When RbMnSbI6 [P312, No. 149] is calculated with r²SCAN+U+rVV10, the electron effective mass is 1.20 m₀.